Computed values

When the reaction H2O* + Cl* → HCl* + OH* on Si-terminated CoSi2(111) is calculated with harmonic transition-state theory on RPBE//rev-vdW-DF2 (remark: no saddle was found on the path), the log10 of the backward rate constant in s⁻¹ (300 °C, per site at unit coverages) is 12.4.
We ran r2SCAN + Boltzmann transport with a constant relaxation time on ZrVP (Pnma) (r2SCAN structure, axes b < a < c) (remark: this method missed its lab check on Hall coefficients for a constant mean free path; the mean Hall coefficient's sign depends on the scattering that is assumed) and found that its ordinary weak-field Hall coefficient at 295 K (negative if electron-like) (field along a) is 2.47 ×10⁻¹⁰ m³/C, its ordinary weak-field Hall coefficient at 295 K (negative if electron-like) (field along b) is -1.96 ×10⁻¹⁰ m³/C, its ordinary weak-field Hall coefficient at 295 K (negative if electron-like) (field along c) is -5.40 ×10⁻¹⁰ m³/C and its ordinary weak-field Hall coefficient at 295 K (negative if electron-like) (averaged over directions) is -1.63 ×10⁻¹⁰ m³/C.
We ran rev-vdW-DF2//r2SCAN+rVV10 on SiMe2(NMe2)2 adsorbed on bare rutile SnO2(110) (coverage 0.78 per nm², reacted: split into SiC4H12N (on O) and C2H6N (on Sn), 1 Si-N bond opened) (remark: not checked against measurements; depends on the slab's thickness; other products may be lower) and found that its reactive adsorption energy from the gas (negative if exothermic) is -2.37 eV.
We ran scalar-relativistic MP2 on an isolated neutral Zn–Cd atom pair (lowest electronic state found, head-on collision, by centre-of-mass energy) (remark: not checked against measurements) and found that its distance of closest approach (at 1 eV) is 2.236 Å, its distance of closest approach (at 3 eV) is 1.957 Å, its distance of closest approach (at 10 eV) is 1.652 Å, its distance of closest approach (at 30 eV) is 1.387 Å and its distance of closest approach (at 100 eV) is 1.113 Å.
We ran r2SCAN+rVV10 on a coherent epitaxial Nb film on Mg(0001) and found that its lower principal misfit strain (positive if stretched) (against its own bcc (110)) is -3.5 %, its higher principal misfit strain (positive if stretched) (against its own bcc (110)) is 18.1 % and its biaxial misfit strain (positive if stretched) (against fcc (111) at the same volume per atom) is 8.3 %.
When a W atom (in F5W; bonded to 5 F, and to 2 O of the surface) of reacted WF6 (split into F5W (on Hf and O) and F (on Hf)) on clean monoclinic HfO2(-111) surface (coverage 0.76 per nm²) is calculated with r2SCAN+rVV10 (remark: other products may be lower), the shortest bond length W-F is 1.84 Å, the longest bond length W-F is 2.27 Å, the shortest bond length W-O (to the surface) is 1.80 Å, the longest bond length W-O (to the surface) is 1.97 Å and the height above the adsorbate-free surface's top heavy atom is 1.6 Å.
When gaseous InHEt (name: ethylhydridoindium) is calculated with B2GP-PLYP-D3(BJ)//ωB97X-D3(BJ) (remark: not checked against measurements), the vertical ionization energy is 7.01 eV, the adiabatic ionization energy is 6.08 eV, the vertical electron affinity is 0.83 eV, the adiabatic electron affinity is 1.27 eV and the anion vertical detachment energy is 1.53 eV.
When the reaction Ti(CH3CH(CH3)OH)(CH3CH(CH3)O)(NH2)* → Ti(CH3CH(CH3)O)(NH2)* + CH3CH(CH3)OH* on N/Ti-terminated TiN(100) is calculated with rev-vdW-DF2 (remark: this method missed its lab check), the activation barrier from the adsorbed reactant is 0.33 eV.
When the band of the N-H stretch of weakly hydrogen-bonded NH bonded to two Si (2 modes per cell) at the reacting site before the step N-H* + Si(nPr)Cl3 → N-Si(nPr)Cl2* + HCl on β-Si3N4(0001) with 6.0 NH2 and 6.0 NH per nm² (1.5 nm² cell) is calculated with r2SCAN+rVV10, the mean length of the stretching bonds is 1.021 Å, the Cartesian force constant between the bond's two atoms (along the bond) is 38.1 eV/Å² and the hydrogen-bond length from H to N is 2.24 Å.
We ran DFT (r2SCAN) on an O atom (neighbours Zn at 1.93 Å (which has 4 O), Zn at 1.94 Å (4 O), Zn at 1.96 Å (4 O), Zn at 2.06 Å (5 O); 3.55 Å from the defect) at an O vacancy (charge 0; the missing O was bonded to 4 Zn; nearest metals Zn at 1.5 Å, Zn at 1.6 Å, Zn at 2.3 Å, Zn at 2.4 Å and Zn at 3.6 Å) in amorphous Ga-Zn oxide (Ga:Zn = 1:5) (remark: not checked against measurements; a learned potential made the glass; with the core hole its sign may differ) and found that its initial-state O 1s binding-energy shift (relative to its element's mean in the defect-free film) is -0.46 eV and its initial-state O 1s binding-energy shift (relative to the same atom without the defect) is -0.46 eV.
When an O atom (bonded to 2 Ga and 1 Zn; 3.27 Å from the defect) at an O vacancy (charge +2; the missing O was bonded to 2 Ga and 1 Zn; nearest metals Ga at 1.7 Å, Zn at 1.9 Å, Ga at 1.9 Å, Zn at 3.3 Å and In at 3.3 Å) in amorphous In-Ga-Zn oxide (In:Ga:Zn = 1:1:2) is calculated with LAK on r2SCAN geometries (remark: such values missed their lab check; a learned potential made the glass; the structure isn't a minimum in HSE06; includes a lasting rearrangement of the glass), the quadrupole coupling C_Q of ¹⁷O is 5.27 MHz.
When a substitutional aluminum impurity at the gallium site in zinc-blende GaSb (neutral) is calculated with PBEsol (partly with r2SCAN force constants) + T-matrix (remark: not checked against measurements; the host's gap nearly or wholly closes in this functional), the resonant phonon-scattering frequency is 2.4 THz.
When the gas-phase EI fragmentation pathway SiFBrI2 + e⁻ → SiFBrI + I⁺ + 2e⁻ is calculated with ωB97M-V//ωB97X-D3(BJ) (remark: not checked against measurements), the thermochemical threshold energy at 0 K is 13.35 eV.
We ran optB88-vdW//r2SCAN+rVV10 on the reaction MoO2Cl2 → MoO2Cl2* (between the inhibitors) at a full inhibitor layer of ethanol (bound by EtOH → C2H5O* + ½ H2; 5.7 per nm²), less one molecule per cell, on clean ruthenium (0001) surface (1.57 nm² cell) (remark: not checked against measurements; the inhibitors move aside, over an unknown barrier; the top may be a constrained point on the way into the layer) and found that its transition-state energy (relative to the separated reactants) is -0.82 eV.
We ran HSE06 on r2SCAN geometries on the γ-line for a rigid shift of 1/2[1-10] on the (111) plane of InAs (F-43m) (in the shuffle set, under 3% tensile strain along the plane's normal, counting the work against that constant stress) (remark: not checked against measurements; the cell has little or no gap) and found that its unstable stacking fault energy (also relaxed sideways) is 859 mJ/m².
We ran LAK with a full core hole on r2SCAN geometries on an O atom (of a hydroxyl; neighbours Zn at 1.99 Å (which has 5 O), Ga at 2.01 Å (5 O), Zn at 2.25 Å (4 O); H at 0.989 Å; 0.99 Å from the defect) at interstitial H (charge +1; as a hydroxyl; nearest metals Ga at 2.5 Å, Zn at 2.5 Å, Zn at 2.7 Å, Ga at 2.7 Å and Ga at 2.8 Å) in amorphous InGaZnO4 (a-InGaZnO4) (remark: such values missed their lab check; a learned potential made the glass; includes a lasting rearrangement of the glass) and found that its shift of the onset of the O K-edge absorption (relative to the same atom without the defect) is 1.86 eV and its shift of the centroid of the O K-edge absorption (relative to the same atom without the defect) is 0.92 eV.
We ran DFT (r2SCAN) on iridium on a molybdenum site at a coherent twin boundary (CTB) on (112) in Mo (Im-3m) (remark: not checked against measurements) and found that its segregation energy (on the site nearest the fault plane, negative if bound) is -0.582 eV and its segregation energy (on the lowest site near the fault, negative if bound) is -0.589 eV.
We ran DD-PBE0 on HSE06 geometries on a substitutional germanium impurity at the nitrogen site in wurtzite AlN (P63mc) (charge 0, spin 1/2, about C1 symmetry, nucleus: Al with 3 N at 1.85 to 1.88 Å and 1 Ge at 2.28 Å, 2.28 Å from the atom with the most spin) (remark: the isotropic part lacks core polarization) and found that its isotropic ²⁷Al hyperfine coupling a is 106 MHz and its axial ²⁷Al hyperfine coupling b (A∥ = a + 2b) is 18.1 MHz.
We ran r2SCAN+rVV10 on tetragonal (P42/nmc) ZrO2 with Al on 6.25% of the cation sites and Ta on 6.25% of the cation sites (clamped to the polar phase's (001) plane at +2% biaxial strain, in its own lowest orientation, one quasi-random Zr28Al2Ta2O64 cell) (remark: the tetragonal cell is distorted, and is tetragonal only on average) and found that its mean Born effective charge of Al is 3.27 e, its mean Born effective charge of Zr is 5.31 e, its mean Born effective charge of Ta is 6.16 e and its mean Born effective charge of O is -2.62 e.
We ran DFT (r2SCAN) on an In atom (neighbours O at 2.13, 2.16, 2.16, 2.20, 2.24 and 2.25 Å; nearest metal Ga at 2.90 Å; 2.87 Å from the defect) at interstitial H (charge 0; as H on metal; nearest metals Zn at 1.7 Å, In at 2.7 Å, In at 2.9 Å, Zn at 2.9 Å and In at 3.5 Å) in amorphous In-Ga-Zn-O (In:Ga:Zn = 5:1:3) (remark: a learned potential made the glass; the structure isn't a minimum in HSE06; this form is never the stable one in HSE06) and found that its net s spin on the atom (in its PAW sphere) is -0.002 electrons, its net p spin on the atom (in its PAW sphere) is -0.002 electrons and its net d spin on the atom (in its PAW sphere) is 0.000 electrons.
When Al-doped layered hexagonal Ga0.75Sc0.25N (8.33% of cation sites, layers held flat) (stress-free, one quasi-random Ga32Sc12Al4N48 cell) is calculated with r2SCAN+rVV10, the effective coordination number of Ga is 4.0, the mean bond length of Ga is 1.987 Å, the effective coordination number of Al is 4.2, the mean bond length of Al is 1.955 Å, the effective coordination number of Sc is 4.7 and the mean bond length of Sc is 2.119 Å.
We ran scalar-relativistic ωB97M-V on an isolated pair of neutral Cu and In atoms (lowest electronic state found, spin-unrestricted) (remark: unlike r2SCAN's) and found that its net number of unpaired spins (0.45 Å apart) is 0.00 and its net number of unpaired spins (1.5 Å apart) is 0.00.
We ran r2SCAN+rVV10//rev-vdW-DF2 on HCO adsorbed on Si-terminated C54-TiSi2(111) (remark: the same calculation in rev-vdW-DF2 missed its lab check; some starts fell apart, so it may be short-lived) and found that its formation energy (against CH4(g), H2O(g) and H2(g)) is 1.52 eV.
When a Ga dangling bond back-bonded to three N atoms near the Al2O3/Al0.25Ga0.75N(0001) interface (0.9 Å into the Al0.25Ga0.75N from interface 1, the Ga face, (0001), of Al0.25Ga0.75N against Al2O3, total charge +1, reaction: Ga-H + H on an anion → bare Ga + H2) is calculated with DFT (r2SCAN) (remark: one path at one site in one model; not checked against measurements), the forward barrier is 0.07 eV, the reverse barrier is 0.20 eV and the reaction energy (final less initial state) is -0.13 eV.
We ran PBEsol ΔSCF on r2SCAN+rVV10 geometries on a Cl atom (in Cl3Hf; bonded to Hf; Cl-Hf 2.33 Å) of the adsorbed product of the step Si-H* + HfCl4 → Si-HfCl3* + HCl on Si-face 4H-SiC(0001) with 1 ML of H in on-top sites (coverage 1.02 per nm²) (remark: not checked against measurements; the product may have lower forms) and found that its core-level Cl 2p3/2 binding-energy shift (relative to Cl bonded to Hf in gaseous HfCl4) is -2.03 eV.
When a substitutional arsenic impurity at the oxygen site in α-Al2O3 (R-3c) (with the pure elements as reservoirs) is calculated with hybrid DFT (HSE06) (remark: not checked against measurements), the formation energy with Fermi level in mid gap is 12.33 eV, the most stable charge with Fermi level in mid gap is 0.00 e, the formation energy with Fermi level at valence band top (charge +3) is 1.53 eV, the formation energy with Fermi level at valence band top (charge +1) is 8.51 eV, the formation energy with Fermi level at valence band top (charge 0) is 12.33 eV and the formation energy with Fermi level at valence band top (charge -1) is 16.95 eV.
When an extra Pb atom in amorphous fluorosilicate glass (SiOF) with 7% F (charge +2, Fermi level at mid-gap, mean over cells' lowest sites) is calculated with HSE06 on r2SCAN geometries (remark: not checked against measurements; the glass is a bond-switching model), the solution energy (against a free Pb atom) is -0.72 eV.
When a gallium vacancy defect in β-Ga2O3 (C2/m) (charge +1, spin 1, on the Ga site with 4 O at a mean 1.84 Å, about C1 symmetry) is calculated with DD-PBE0 on HSE06 geometries (remark: a lower, rearranged state exists; the state is in doubt), the net spin on all the Ga atoms is -0.02 electrons and the net spin on all the O atoms is 2.02 electrons.
When the gas-phase dissociation SiBr(NMe2)⁺ → Si(NMe2)⁺ + Br is calculated with ωB97M-V//ωB97X-D3(BJ) (remark: not checked against measurements), the dissociation energy at 0 K is 1.54 eV.
When the reaction Ru(dmbd)(CO)3 → Ru(CO)3* + dmbd* (Ru(dmbd)(CO)3 = tricarbonyl(2,3-dimethylbutadiene)ruthenium) at a full inhibitor layer of 3-hexyne (bound by hexyne → C6H9* + ½ H2; 2.7 per nm²), less one molecule per cell, on clean copper (111) surface (1.48 nm² cell) is calculated with rev-vdW-DF2//r2SCAN+rVV10 (remark: not checked against measurements; the inhibitors move aside, over an unknown barrier), the reaction energy (from the separated reactants to the adsorbed products) is -0.64 eV.
We ran hybrid DFT (HSE06) on a substitutional magnesium impurity at the hafnium site in ZrHfO4 (Pc) (polar orthorhombic phase, Hf and Zr in alternate (001) planes, charge -1, spin 1/2, about C1 symmetry, nucleus: Hf with 7 O at 2.03 to 2.26 Å, 2.26 Å from the atom with the most spin) (remark: the isotropic part lacks core polarization) and found that its isotropic ¹⁷⁷Hf hyperfine coupling a is -15.4 MHz and its axial ¹⁷⁷Hf hyperfine coupling b (A∥ = a + 2b) is -0.70 MHz.
We ran DFT (LDA) on Ti-doped t-HfO2 (P42/nmc, 9.38% Ti on cation sites) (stress-free, one quasi-random Hf29Ti3O64 cell) (remark: not checked against measurements; the tetragonal cell is distorted, and is tetragonal only on average; the cell is held, and may deform if free) and found that its mean optical permittivity is 5.32.